1. CrV$_3$S$_6$ (P-1): r²SCAN elastic constant (C45) -0.6 GPa, elastic constant (C46) -1.2 GPa, elastic constant (C56) -2.4 GPa
2. SbTe5 (P2/m): r2SCAN+rVV10 elastic constant (C44) 17.6 GPa, elastic constant (C55) 20.4 GPa, elastic constant (C66) 7.7 GPa, elastic constant (C15) 4.5 GPa, elastic constant (C25) 22.8 GPa, elastic constant (C35) -8.0 GPa
3. Sm3(BO3)S3 (P-1): r²SCAN elastic constant (C11) 161 GPa, elastic constant (C12) 62.0 GPa, elastic constant (C13) 73.0 GPa, elastic constant (C22) 168 GPa, elastic constant (C23) 70.2 GPa, elastic constant (C33) 161 GPa
4. KHf$_2$(AsO$_4$)$_3$ (R-3c): r²SCAN elastic constant (C11) 159 GPa, elastic constant (C12) 84.1 GPa, elastic constant (C13) 83.5 GPa, elastic constant (C33) 139 GPa, elastic constant (C44) 57.5 GPa, elastic constant (C14) -14.8 GPa